NaH2Se(SeH) in P21 by rev-vdW-DF2 → ρ 2.69 g/cc, E_hull (compound itself excluded from the hull) 61 meV atom⁻¹
LuAgS2 in #109 by r²SCAN+rVV10 → min. optical phonon freq. (Γ point) 9 cm⁻¹, frequency of the highest optical mode at the Γ point (LO–TO splitting included) 324 cm⁻¹, mean wavenumber of the polar vibrational modes 25 cm⁻¹
Zr2N2IBr in #25 by r²SCAN+D4 → formation enthalpy -1.79 eV per atom
CsAuF4 in I-4m2 by DFT-r2SCAN → ρ 4.06 g/cc, E_hull (compound itself excluded from the hull) 61 meV atom⁻¹, cohesive energy per atom 3.17 eV per atom
LiBiOS in #129 by r²SCAN+D4 → computed min. direct gap 1.12 eV
La2PCl in R-3m by r²SCAN+rVV10 → atomic volume 26.6 Å^3/atom
LiOH in #198 by DFT-HSE06 → computed bandgap 6.46 eV
Lu2MgSe4 in P2/m by perturbation theory for the dielectric response (r²SCAN) → high-frequency dielectric constant ε_∞ used in the polaron model 6.51
LiGeSbTe3 in #156 by r²SCAN+rVV10 → atomic volume 27.7 Å^3/atom
AuAlO2 in #166 by vdW-DF-cx → ρ 9.52 g/cc, E_hull (compound itself excluded from the hull) 22 meV atom⁻¹
Be2Br3F in #162 by DFT-r2SCAN → highest Γ-point phonon frequency without LO–TO splitting 865 cm⁻¹, frequency of the most intense Raman mode in the 120–400 cm⁻¹ range 137 cm⁻¹, differential Raman cross-section per unit volume of the most intense peak between 120 and 400 cm⁻¹ 72.9 10⁻⁹ per cm and steradian, total Raman scattering efficiency in the 120–400 cm⁻¹ range (excluding LO modes) 98.1 10⁻⁹ per cm and steradian, fraction of the full spectrum's integrated Raman intensity due to the strongest line from 120 to 400 cm⁻¹ 51 %
rhombohedral MoB2 by anisotropic Eliashberg theory in r²SCAN → anisotropic Migdal–Eliashberg critical temperature T_c calculated with r²SCAN 0.9 K